Computed values

1. amorphous SiO2 with 4.1 OH per nm², Mo(CO)6 adsorbed on a full inhibitor layer of trimethoxy(propyl)silane (bound by Si(nPr)(OMe)3 + H* → SiC5H13O2* + CH4O; 2.8 per nm²), 1.45 nm² cell, gas at 10 Pa: transition-state theory on r2SCAN+rVV10 (remark: not checked against measurements; one patch of a glass that a learned potential made; the slab has a lower form; with estimated vibrations) log10(equilibrium coverage) of the molecularly adsorbed species at 250 °C, as a fraction of sites and with reactions neglected -8.8